DFT results

Calculations on MgAg2SiTeS3 (space group Cm) with PET-MAD-S 1.6+D3(BJ) (machine-learned potential) yield a GH of 16.07 GPa, an isotropic Young's modulus in the Voigt–Reuss–Hill (VRH) scheme of 43.98 GPa, a maximum phonon frequency at Γ (simulation cell) of 495.6 1/cm, a ΔH_mix relative to MgAg₂SiTe₄ (I4̄2m) and MgAg₂SiS₄ (I4̄2m) of 14.71 meV/atom, an isotropic Poisson ratio (VRH) of 0.368 and a longitudinal sound speed in the polycrystalline material of 4.177 km s⁻¹.

Calculations on orthorhombic Rh₅VTi₆ (space group #65) with MACE-MPA-0 (machine-learned potential) yield a GH of 55.09 GPa, an isotropic Young's modulus in the Voigt–Reuss–Hill (VRH) scheme of 149.9 GPa, an isotropic Poisson ratio (VRH) of 0.360, a longitudinal sound speed in the polycrystalline material of 5.640 km s⁻¹, a transverse elastic wave velocity in the polycrystal of 2.634 km s⁻¹ and a Debye temperature (elastic) of 359.1 K.

Calculations on LaSc3O6 (space group R3) with DFT-r2SCAN yield a GH of 74.00 GPa, an isotropic Young's modulus in the Voigt–Reuss–Hill (VRH) scheme of 192.3 GPa, a ΔH_mix relative to La₂O₃ (R3̄c) and Sc₂O₃ (R3̄c) of -1.797 meV/atom, an isotropic Poisson ratio (VRH) of 0.300, a longitudinal sound speed in the polycrystalline material of 7.340 km s⁻¹ and a transverse elastic wave velocity in the polycrystal of 3.926 km s⁻¹.

With SevenNet-0+D3(BJ) (machine-learned potential), we obtain for monoclinic Hf₂ZrSeS₅ (space group #8) a GH of 24.06 GPa, an isotropic Young's modulus in the Voigt–Reuss–Hill (VRH) scheme of 60.81 GPa, a maximum phonon frequency at Γ (simulation cell) of 328.1 1/cm, a ΔH_mix relative to ZrHf₂Se₆ (P3̄1m) and ZrHf₂S₆ (P3̄1m) of -1.358 meV/atom and an isotropic Poisson ratio (VRH) of 0.264.